Simulation summary

1. α-cristobalite SiO$_{2}$(101) at a single-silanol coverage of 4.9 groups/nm², etch step (*O)3SnF + HCl(g) → (*O)2SnClF···*OH (HCl adding across the Sn-O back bond; Sn in place of the reacting Si atom), 1.63 nm² cell: r2SCAN+rVV10 (remark: this method missed its lab check on barriers) activation energy from the adsorbed state 0.22 eV, saddle-point energy relative to the separated-reactant asymptote -0.28 eV, reverse activation energy 0.83 eV
2. Si(100)-2×1 saturated with coadsorbed OH and H (one pair per dimer, all OH on one side of the row), reaction O-H* + SiH2Cl2 → O-SiH2Cl* + HCl (first ligand exchange), 1.18 nm² cell: RPBE//r2SCAN+rVV10 (remark: r2SCAN+rVV10 missed its lab check on barriers) activation energy from the adsorbed state 0.71 eV, saddle-point energy relative to the reactant asymptote 0.91 eV, reverse activation energy relative to the adsorbed products 0.59 eV, overall barrier for reaction and desorption, taken as the largest uphill energy difference from any earlier to any later state 0.91 eV